DFT results

r²SCAN+rVV10 gives ZrGeTe4 (010) [Cmc21] on SrZn2P2 (0001) [P-3m1] a work of separation W_sep of 0.292 J m⁻², a shortest distance across the interface of 2.79 angstrom and an interfacial dipole of -0.401 eV.
r²SCAN+rVV10 predicts that Cmcm CsCuO(100) on R3m InGaZnO4(11-20) has a work of separation W_sep of 0.991 J m⁻², a shortest distance across the interface of 1.89 angstrom and an interfacial dipole of -1.88 eV.
r²SCAN+rVV10 predicts that the Ag (001)/N-terminated antiperovskite-structured Ti3AlN (001) interface has a work of separation W_sep of 1.73 J m⁻², a W_adh (upper limit 2 × metal surface energy) of 1.73 J m⁻², a contact angle of 70.5 degrees and an interfacial separation of 2.33 angstrom.
HSE06 with r²SCAN's spin-orbit shift gives 1L-BiI3/1L-GeSe a computed bandgap of GeSe of 1.82 eV and a computed bandgap of BiI3 of 2.16 eV.
r²SCAN+rVV10 gives Al (111) [Fm-3m] on ZnSiO3 (100) [C2/c] (remark: this method failed a lab check: work of separation) a work of separation W_sep of 1.65 J m⁻².
r²SCAN+rVV10 with HSE06 band edges gives Fmmm Rb2P3(011) on Fm-3m LiH(100) a valence band discontinuity ΔEv (positive if higher in Rb2P3) of 1.57 eV and a conduction band discontinuity ΔEc (positive if higher in Rb2P3) of -1.03 eV.
r²SCAN+rVV10 with HSE06 band edges predicts that R-3m CsICl2(01-12) on P63/mmc MoTe2(0001) has a valence band discontinuity ΔEv (positive if higher in CsICl2) of -1.66 eV and a conduction band discontinuity ΔEc (positive if higher in CsICl2) of 0.341 eV.
r²SCAN+rVV10 gives Cu (100) [Fm-3m] on BaTiO3 (100) [P4mm] a shortest distance across the interface of 2.03 angstrom and an interfacial dipole of 0.324 eV.